{"compound": "H₂O₂-induced oxidation in water of the Ge–Sn linkage in a Ge(OH)₃–SnH₃ cluster representing GeSn", "system": "3 further explicit waters, etchant at 1 mol/L, multistep oxidation", "method": "LC-ωPBE-D3(BJ)/SMD//B3LYP-D4", "remark": "this method missed its lab check", "effective activation Gibbs energy at 25 °C (maximum rise above the lowest preceding minimum, reactants included) [kJ mol⁻¹]": 153.0, "per-bond log10 TST rate (rate in s⁻¹) for 1 M etchant at T = 25 °C": -14.0}
{"compound": "the aqueous cleavage of the Si-H bond of SiH(SiH3)2-H (a cluster model of silicon) by NH2O⁻", "system": "3 further explicit waters, etchant at 1 mol/L, associative path", "method": "ωB97M-V/C-PCM//B3LYP-D4", "remark": "this method missed its lab check", "effective activation Gibbs energy at 25 °C (maximum rise above the lowest preceding minimum, reactants included) [kJ mol⁻¹]": 67.5, "per-bond log10 TST rate (rate in s⁻¹) for 1 M etchant at T = 25 °C": 1.0}
{"compound": "the aqueous cleavage of the Si-O bond of Si(OSiH3)F2-OSiH3 (a cluster model of SiO2) by H2F3⁻", "system": "3 further explicit waters, etchant at 1 mol/L, an alternative to the lowest path found, associative path", "method": "LC-ωPBE-D3(BJ)/SMD//B3LYP-D4", "remark": "this method missed its lab check", "effective activation Gibbs energy at 25 °C (maximum rise above the lowest preceding minimum, reactants included) [kJ mol⁻¹]": 42.4}
{"compound": "Ga(OH)₂(H₂O)–AsH₂ + H2O (aqueous Ga–As cleavage, GaAs cluster model)", "system": "3 further explicit waters, in pure water, hydrolysis", "method": "ωB97M-V/SMD//B3LYP-D4", "remark": "this method missed its lab check; rough, as its top isn't a saddle; the metal has fewer neighbors than in many solids, so may react far more easily than its film; the metal may hold too few waters; ωB97M-V's barriers on metals are below measured ones", "effective activation Gibbs energy at 25 °C (maximum rise above the lowest preceding minimum, reactants included) [kJ mol⁻¹]": 90.0, "log10 of the reaction rate per bond in 1/s from the Eyring equation for pure water at 25 °C": -3.0}
{"compound": "aqueous cleavage of the B-O bond of B(OH)2-OSi(OH)3 (a cluster model of borosilicate glass) by water (helped by H2PO4⁻)", "system": "3 further explicit waters, etchant at 1 mol/L, an alternative to the lowest path found, associative path", "method": "ωB97M-V/C-PCM//B3LYP-D4", "remark": "this method missed its lab check", "effective activation Gibbs energy at 25 °C (maximum rise above the lowest preceding minimum, reactants included) [kJ mol⁻¹]": 28.1}
{"compound": "splitting of the silicon model compound Si(SiH₃)₂(OH)-SiH₃ at the Si-Si bond by the HF₂⁻ anion in water", "system": "4 further explicit waters, etchant at 1 mol/L, associative path", "method": "PBE0-D3(BJ)/SMD//B3LYP-D4", "remark": "this method missed its lab check", "effective activation Gibbs energy at 25 °C (maximum rise above the lowest preceding minimum, reactants included) [kJ mol⁻¹]": 76.5, "per-bond log10 TST rate (rate in s⁻¹) for 1 M etchant at T = 25 °C": -0.6}
{"compound": "aqueous reaction of HF with the hydrogen-terminated Si10 cage that cleaves the Si(OH)F-Si bond at an edge site representing the (100) surface", "system": "3 further explicit waters, etchant at 1 mol/L, associative path", "method": "ωB97M-V/C-PCM//B3LYP-D4", "remark": "this method missed its lab check", "effective activation Gibbs energy at 25 °C (maximum rise above the lowest preceding minimum, reactants included) [kJ mol⁻¹]": 66.1, "per-bond log10 TST rate (rate in s⁻¹) for 1 M etchant at T = 25 °C": 1.2}
{"compound": "aqueous cleavage of the Si-O bond of SiH(OSiH3)2-OSiH3 (a cluster model of hydrogen silsesquioxane) by acid hydrolysis with H3O⁺", "system": "3 further explicit waters, etchant at 1 mol/L, an alternative to the lowest path found, associative path", "method": "r2SCAN-D4/SMD//B3LYP-D4", "remark": "this method missed its lab check; probably too high, as the hydronium must stay beside the bond", "effective activation Gibbs energy at 25 °C (maximum rise above the lowest preceding minimum, reactants included) [kJ mol⁻¹]": 87.5}